Task: estimate the DFT (r2SCAN) result for Al5FeMn4 [C2/m].
Answer: E_f -0.31 eV per atom

Task: estimate the DFT (r2SCAN) result for GaPdZr4 [I422].
Answer: E_f -0.49 eV per atom

Task: estimate the r²SCAN+rVV10 result for cubic Na3SbSe4 [I-43m].
Answer: E_f -0.88 eV per atom

Task: estimate the r²SCAN+D4 result for Bi8Se3 [R-3m].
Answer: E_f -0.19 eV per atom

Q: What does DFT (r2SCAN) give for Mg2SrLi2 [R-3m]?
A: The E_f is -0.02 eV per atom.

Task: estimate the r²SCAN+U+rVV10 result for In2V2O7 [Pnma].
Answer: E_f -2.19 eV per atom

Task: estimate the DFT-PBEsol result for LaBaO [P4/nmm].
Answer: E_f -1.85 eV per atom

Q: What does r²SCAN+U give for nickel pyrovanadate [P21/c]?
A: The E_f is -1.99 eV per atom.